First-principles data

With r²SCAN+rVV10, we obtain for a C atom (bonded to O and 2 C, and to Mo of the surface; C-O 1.41 Å, C-C 1.47 to 1.51 Å, C-surface Mo 2.22 Å) of intact adsorbed hexafluoroacetylacetone (enol) on clean (110) surface of molybdenum (at a coverage of 0.89/nm²) a height above the adsorbate-free surface's top heavy atom of 2.0 Å.
With ωB97M-V//ωB97X-D3(BJ), we obtain for the gas-phase dissociative electron attachment e⁻ + SnMe(OH)3 → Sn(OH)3⁻ + CH3 (remark: not checked against measurements) a thermochemical threshold energy at 0 K of -0.06 eV.
With hybrid DFT (HSE06), we obtain for a H dopant on a C site (H(C)) in 3C-silicon carbide (F-43m, No. 216) (net charge +1, off-centre H in the optimised geometry, akin to an interstitial with an adjacent vacancy) (remark: from a small supercell, whose images affect the defect strongly) a distance from H to Si (the 2 nearest Si among the neighbors of H and of its starting site) of 1.64 Å, a stretching force constant between H and Si (the 2 nearest Si among the neighbors of H and of its starting site) of 1.6 eV/Å², a distance from H to Si (the 3rd to 4th nearest Si among the neighbors of H and of its starting site) of 2.63 Å and a stretching force constant between H and Si (the 3rd to 4th nearest Si among the neighbors of H and of its starting site) of 0.8 eV/Å².
With DFT-LDA, we obtain for wurtzite GaN with Dy on 25% of the cation sites (stress-free, one quasi-random Ga36Dy12N48 cell, lowest unconstrained path found for polarization reversal in 48 formula units) (remark: not checked against measurements) a switching barrier of 92.9 meV per formula unit.
With DFT (r2SCAN), we obtain for a Zn atom (bonded to 4 O at 1.94 to 2.08 Å) in amorphous indium zinc oxide with an atomic In:Zn ratio of 1:1 (quenched structure 2, no defects) (remark: such values missed their lab check; a learned potential made the glass) a quadrupole coupling C_Q of ⁶⁷Zn of 21.8 MHz and a field-gradient asymmetry η of 0.35.
With DFT (PBEsol), we obtain for rock-salt GaN co-doped with 8.33 at.% Ca and 8.33 at.% Hf (cation basis) (zero external stress, random alloy modelled by one Ga40Ca4Hf4N48 SQS) (remark: not checked against measurements) a lattice constant a of 4.321 Å.
With rev-vdW-DF2, we obtain for Al(CH3CH(CH2)CH3)Cl adsorbed on Al-terminated θ-CuAl2(001) (remark: this method missed its lab check) a formation energy (against Al(s), CH4(g), HCl(g) and H2(g)) of 0.32 eV.
Calculations on a Hf atom (in C9H17HfN2; bonded to 2 N and 5 C, and to N of the surface) of the adsorbed product of the step HfCp(NMe2)3 → Hf(C5H5)(NMe2)2* + NMe2* on clean (100)-oriented TiN surface (at a coverage of 0.86/nm²) with RPBE ΔSCF on r²SCAN+rVV10 geometries (remark: not checked against measurements; the program warned about the relaxation's electronic state; the product may have lower forms; less sure for a transition metal in a compound) yield a core-level Hf 4f7/2 binding-energy shift (relative to Hf bonded to 3 N and 5 C in gaseous HfCp(NMe2)3, after adding the adsorbate-free surface's work function) of -2.14 eV.
With r²SCAN-D4//ωB97X-D3(BJ), we obtain for Br-atom loss on electron ionization of gaseous ZnClBr (products: ZnCl⁺ + Br + 2 e⁻) (remark: not checked against measurements) a thermochemical threshold energy at 0 K of 12.99 eV.
Calculations on a substitutional nitrogen impurity (N_O) in an amorphous oxide of In and Ga in the atomic ratio 1:2 (O site, d(O–Ga) = 1.89, 2.10 Å and d(O–In) = 2.21, 2.24 Å in the defect-free cell, EF = E_CBM, chemical potentials from ½N2 and ½O2) with DFT (r2SCAN) (remark: a learned potential made the glass; not checked against measurements, and a related check on crystals missed; a single hole may be bound too weakly; one site in one model) yield a formation energy (charge 0) of 4.55 eV.
Calculations on a Ga atom (bonded to 4 O; 2.46 Å from the defect) at an O vacancy holding two H (charge +2; as one H on metal and a hydroxyl; the missing O was bonded to 3 Ga; nearest metals Ga at 1.6 Å, Ga at 2.0 Å, Ga at 2.7 Å, Ga at 3.4 Å and Ga at 3.4 Å) in amorphous gallium zinc oxide with an atomic Ga:Zn ratio of 2:1 with DFT (r2SCAN) (remark: not checked against measurements; a learned potential made the glass; includes a lasting rearrangement of the glass; without the cell's charged background, about 0.2 eV higher per unit of positive charge; with the core hole its sign may differ) yield an initial-state Ga 1s binding-energy shift (relative to its element's mean in the defect-free film) of 0.32 eV and an initial-state Ga 1s binding-energy shift (relative to the same atom without the defect) of 0.12 eV.
Calculations on Co diffusion via vacancies in titanium disilicide (TiSi2) (Fddd, No. 70) (occupying the Ti lattice site, associated with a missing Ti atom, lattice constants in the order c > b > a) with DFT (r2SCAN) (remark: a structure wasn't relaxed in its final electronic state) yield a Bader charge of Co (in the lowest state) of -0.21 e, a magnetic moment of Co (in the lowest state) of 0.0 μB, a relaxation volume (in the lowest state) of -12.0 Å³ and a shortest Co-Si distance (in the lowest state) of 2.43 Å.
With HSE06-D3(BJ)//r²SCAN+rVV10, we obtain for the reaction O-H* + HfCl4 → O-HfCl3* + HCl at a full inhibitor layer of butanethiol (bound by BuSH → C4H9S* + H*; 0.7 per nm²) on dried amorphous SiO2 with 1.4 × 10¹⁴ free OH/cm² and strained, exposed surface Si (cell footprint 1.45 nm²) (remark: not checked against measurements; one patch of a glass that a learned potential made; the slab has a lower form) a transition-state energy (relative to the separated reactants) of -0.37 eV, an activation barrier (from the adsorbed state) of 0.75 eV, a shift of the transition-state energy by the inhibitor (inhibited less uninhibited surface, each at its best site) of 0.05 eV, a reaction energy (from the separated reactants to the adsorbed products) of -0.51 eV and a reaction energy (from the separated reactants to the separated products) of -0.29 eV.
Calculations on SiH3SiH adsorbed on Si-terminated IrSi(011) (axes b < a < c) with optB88-vdW//rev-vdW-DF2 (remark: the same calculation in rev-vdW-DF2 missed its lab check; some starts fell apart, so it may be short-lived) yield a formation energy (against SiH4(g) and H2(g)) of -1.37 eV.
Calculations on LuNiAl (P-62m, No. 189) (DFT-r2SCAN optimised crystal structure) with HSE06 + Boltzmann transport with a constant mean free path (remark: the same calculation in r2SCAN missed its lab check; so anisotropic that a polycrystal's value can lie far from the mean) yield an apparent carrier density from the size of the mean Hall coefficient at 295 K of 5.91 ×10²² cm⁻³ and a Hall mobility at 295 K per nm of mean free path of 0.883 cm²/(V s).
With HSE06 on r²SCAN geometries, we obtain for an In atom (bonded to 5 O; to 6 O without the defect; 3.82 Å from the defect) at an O vacancy (charge +2; the missing O was bonded to 2 In, 1 Ga and 1 Zn; nearest metals Zn at 2.0 Å, In at 2.3 Å, In at 2.4 Å, Ga at 2.5 Å and Ga at 2.7 Å) in amorphous 4:2:3 indium-gallium-zinc oxide (remark: such values missed their lab check, which had only other elements; a learned potential made the glass) a quadrupole coupling C_Q of ¹¹⁵In of 280 MHz.